| crystal | space group | case | functional | depth of the deepest CTL from the closest band edge [eV] |
|---|---|---|---|---|
| FeSi-type ruthenium monosilicide | P2<sub>1</sub>3 | gallium interstitial (Ga<sub>i</sub>) | r2SCAN, against HSE06's band edges | 0.33 |